Calculated properties

HSE06 predicts that KHF2 in P63/mmc (remark: doubtful) has a hole effective mass m_h* harmonically averaged over directions of 4.892 m_0.
PBEsol gives MgLa2ZrO6 in R-3 (+1.5% biaxial strain in (0001), no Poisson relaxation) a hole effective mass m_h* harmonically averaged over directions of 1.118 m_0, a median optical transition energy of 7.900 eV, an E_strain of 6.621 meV/atom and an average in-plane stress (σ_xx + σ_yy)/2 (tensile > 0) of 5.663 GPa.